Formula & Space group & Method & Shear modulus μ [GPa] & Young's modulus [GPa] \\
\hline
BaMn2N2 & Immm & r²SCAN & 50 & 126 \\